r2SCAN gives Ir1 Re1 Ta1 in P6₃/mmc, hexagonal a volume of 15.5 Å³ per atom.